First-principles data

hcp hafnium metal in P63/mmc, +2.25% shear strain between [1-100] and [11-20]; DFT (PBEsol); lowest zone-center optical phonon frequency (negative if imaginary) 76.99 cm⁻¹; λe-ph 0.435; average distance an electron travels between collisions at 300 K 4.855 nm [measured: unstrained Hf (P63/mmc): electron–phonon coupling constant = 0.34 (by McMillan's formula)]